Calculated properties

amorphous SiO2 with a surface OH density of 4.1 nm⁻², band of the twist of CH2 bonded to two C (mixed with the rock of CH3 bonded to C; bend of CH bonded to two C and Ru; one mode per cell) at the reacting site before the step O-H* + O-Ru(EtCp)* → (O)2Ru* + EtCpH (earlier: Ru(EtCp)(dmpd) binds at O-H and loses dmpd as Hdmpd; dmpd = 2,4-dimethylpentadienyl), 1.5 nm² cell by rev-vdW-DF2 (remark: not checked against measurements; one small patch, and a learned potential made the glass) → infrared intensity (per cell, field normal to the surface) 0.1 km/mol